Computed values

We ran rev-vdW-DF2 on the reaction NH2* → NH* + H* on Si/Ti-terminated C54-TiSi2(131) (axes a < b < c) (remark: not checked against measurements) and found that its reaction energy relative to isolated adsorbed species, without coadsorbate interactions is -0.39 eV. We ran rev-vdW-DF2 on CH₃N(C)CH₂(ads) → CH₃NC(ads) + CH₂(ads) on mixed-terminated (Al/Co) CoAl(110) (remark: not checked against measurements) and found that its reaction energy relative to isolated adsorbed species, without coadsorbate interactions is -0.28 eV. When the surface reaction Al(CH₃)₃Cl_ads + Cu_ads → Al(CH₃)₂Cl_ads + Cu(CH₃)_ads on Al-terminated θ-CuAl₂(001) is calculated with RPBE//rev-vdW-DF2 (remark: this method puts whole depositions too far uphill; the surface itself rearranges), the reaction energy relative to isolated adsorbed species, without coadsorbate interactions is -0.43 eV. We ran optB88-vdW//rev-vdW-DF2 on Al(CH₃)₂* + RhCl(CO)₂* → Al(CH₃)₂Cl* + Rh(CO)₂* on Rh(111) (remark: this method puts whole depositions too far uphill) and found that its reaction energy relative to isolated adsorbed species, without coadsorbate interactions is 0.09 eV. When the reaction [C6H6N]* + MoOCl4 → Cl* + [C6H6N]MoOCl3 at a full inhibitor layer of aniline (bound by aniline + OH* → C6H6N* + H2O; 4.5 per nm²) on amorphous Al₂O₃ with 7.2 OH/nm² (lateral cell area: 1.11 nm²) is calculated with r²SCAN+rVV10 (remark: not checked against measurements; in the adsorbed product the ligand only bridges to the surface; one patch of a glass that a learned potential made; the slab has a lower form), the ΔEr for forming the adsorbed products from the non-interacting reactants is 2.25 eV. When the reaction O-H* + Ru(EtCp)(dmpd) → O-Ru(EtCp)* + Hdmpd (Ru(EtCp)(dmpd) = (2,4-dimethylpentadienyl)(ethylcyclopentadienyl)ruthenium) on β-Si₃N₄(0001) slab carrying 6.0 OH and 6.0 NH surface groups per nm² (lateral cell area: 1.50 nm²) is calculated with r²SCAN+rVV10 (remark: not checked against measurements; the slab has a lower form), the ΔEr for forming the adsorbed products from the non-interacting reactants is -0.44 eV, the net reaction energy with reactants and products at infinite separation is 1.26 eV and the by-product desorption energy is 1.70 eV. We ran rev-vdW-DF2 on the reaction SiHI2* → SiHI* + I* on Co/Si-terminated CoSi(100) (remark: not checked against measurements; a bond is so stretched that an adsorbate may be little more than its pieces) and found that its reaction energy relative to isolated adsorbed species, without coadsorbate interactions is 0.00 eV. When CH₃NC(CH)O* + O* → CH₃NC(C)O* + OH* on Ru(101̄1) is calculated with rev-vdW-DF2 (remark: not checked against measurements), the reaction energy relative to isolated adsorbed species, without coadsorbate interactions is 0.18 eV.